With transition-state theory on r²SCAN+rVV10, we obtain for the reaction Si-H* + HfCl4 → Si-HfCl3* + HCl (ligand exchange on a hydrogen-ended surface) on Si(111) with each top-layer Si atom bearing one H (1.15 nm² surface cell) (remark: not checked against measurements) a base-10 logarithm of the rate constant (s⁻¹) at 300 °C, with the adsorbed state as the initial state of -5.0 and a base-10 logarithm of the rate constant (s⁻¹) at 400 °C, with the adsorbed state as the initial state of -2.3.